Compound	Symmetry	System	Theory	Result
orthorhombic scandium monosilicide (ScSi)	No. 62	-	rev-vdW-DF2	density of states within about 0.2 eV of the Fermi level 0.505 states/eV per atom
cubic Lu3Zr	No. 221	on the lattice of Sc3Zr	rev-vdW-DF2	density of states within about 0.2 eV of the Fermi level 1.076 states/eV per atom; mean Fermi velocity 3.322 10⁵ m/s